## Sc2Zn (space group Cmcm)
DFT-PBEsol results
bulk modulus B_0: 70 GPa

## MgZnSe2 (space group Pmn21)
DFT-r2SCAN results
volume per atom: 25.3 Å^3/atom

## InGa2Sb3 (space group P63mc)
r2SCAN+SOC results
volume per atom: 31.0 Å^3/atom

## In2B2P3As (space group P-4m2)
DFT-PBEsol results
lowest optical-branch frequency at the BZ center (negative for an imaginary mode): 25.40 cm^-1